tetragonal Mo3GeSi2 (space group P4/mmm, no. 123) was studied in GGA-PBEsol, where its heat of formation equals -0.11 eV/atom.
rhombohedral NaBiTe2 (space group R-3m, no. 166) was studied in AM05 (remark: doubtful: it includes the strain energy of another functional's geometry), where its heat of formation equals -0.52 eV/atom.
Within HSE06, Mg2ZnSeTe2 (space group I-4m2) is found to have a heat of formation of -1.01 eV/atom.
rhombohedral ordered Cd0.6Zn0.4Te (space group R3m, no. 160) was studied in OFR2 (remark: doubtful: it includes the strain energy of another functional's geometry), where its heat of formation equals -0.46 eV/atom.
monoclinic Sr2CdB2O6 (space group C2/m, no. 12) was studied in SCAN+rVV10, where its heat of formation equals -2.80 eV/atom.
orthorhombic ZrTa2C (space group Cmmm, no. 65) was studied in LDA, where its heat of formation equals -0.44 eV/atom.
orthorhombic Rb2Li2TeSe (space group Imma, no. 74) was studied in WC (remark: doubtful: it includes the strain energy of another functional's geometry), where its heat of formation equals -1.12 eV/atom.
Within MACE-MPA-0 (machine-learned potential), monoclinic NaIn2GaI4 (space group P2/m, no. 10) is found to have a heat of formation of -0.77 eV/atom.
rhombohedral Sn2Pb3Si3 (space group R3m, no. 160) was studied in revTPSS (remark: doubtful: it includes the strain energy of another functional's geometry), where its heat of formation equals 0.28 eV/atom.
Within GGA-PBEsol, Mg3AuCu2 (space group P-3m1) is found to have a heat of formation of -0.25 eV/atom.
AuAlS2 (space group P42/m) was studied in MACE-MPA-0+D3(BJ) (machine-learned potential), where its heat of formation equals -0.68 eV/atom.
Within r2SCAN-L, rhombohedral Rb4CdP2 (space group R-3m, no. 166) is found to have a heat of formation of -0.42 eV/atom.
Within MACE-MPA-0 (machine-learned potential), orthorhombic Rb2V2Br5Cl (space group Amm2, no. 38) (remark: not the ground state) is found to have a heat of formation of -1.41 eV/atom.
Mg3W2N6 (space group I4/mmm) was studied in GGA-PBEsol, where its heat of formation equals -0.51 eV/atom.
monoclinic Ag4TiTe2S2 (space group C2, no. 5) was studied in GGA-PBEsol, where its heat of formation equals -0.35 eV/atom.
trigonal BGaAlP3 (space group P3m1, no. 156) was studied in GGA-PBEsol, where its heat of formation equals -0.24 eV/atom.
Within r2SCAN+D3(BJ), trigonal Zr2PtS4Se2 (space group P3m1, no. 156) is found to have a heat of formation of -1.35 eV/atom.
Within HSE06, orthorhombic CrRh2 (space group Cmcm, no. 63) is found to have a heat of formation of 0.29 eV/atom.
tetragonal ordered Ta0.25Nb0.75C (space group I4/mmm, no. 139) was studied in r²SCAN, where its heat of formation equals -0.71 eV/atom.
Within rVV10, monoclinic LaYSc2Ge2O10 (space group C2, no. 5) (remark: doubtful: it includes the strain energy of another functional's geometry) is found to have a heat of formation of -3.01 eV/atom.
trigonal Hf2SnS2Se4 (space group P3m1, no. 156) was studied in MS1 (remark: doubtful: it includes the strain energy of another functional's geometry), where its heat of formation equals -1.06 eV/atom.
cubic MgHfPd2 (space group Fm-3m, no. 225) was studied in BEEF-vdW, where its heat of formation equals -0.68 eV/atom.
Within SevenNet-l3i5 (machine-learned potential), tetragonal Ti2SiSb3 (space group P-4m2, no. 115) is found to have a heat of formation of -0.41 eV/atom.
rhombohedral Ag2Cu3Ge (space group R-3m, no. 166) was studied in r²SCAN, where its heat of formation equals 0.04 eV/atom.
orthorhombic Ti2AgB2 (space group Cmmm, no. 65) was studied in HSE06, where its heat of formation equals -0.62 eV/atom.
Within PET-OMat-S (machine-learned potential), monoclinic Rb2VBr4I2 (space group C2/m, no. 12) is found to have a heat of formation of -1.26 eV/atom.
rhombohedral Rb4HgSb2 (space group R-3m, no. 166) was studied in PET-OMAD-S+D3(BJ) (machine-learned potential), where its heat of formation equals -0.41 eV/atom.
Within r²SCAN, tetragonal K2PtF4Cl2 (space group I4/mmm, no. 139) is found to have a heat of formation of -2.04 eV/atom.
Within HSE06, cubic Cu5Al (space group F-43m, no. 216) is found to have a heat of formation of 0.03 eV/atom.
CsTlCuAgBr3Cl (space group P1) was studied in HSE06, where its heat of formation equals -1.03 eV/atom.
monoclinic Mg2Ge2As3P (space group C2, no. 5) was studied in r²SCAN, where its heat of formation equals -0.37 eV/atom.
Within optPBE-vdW, monoclinic In2AlP3 (space group Cm, no. 8) is found to have a heat of formation of -0.06 eV/atom.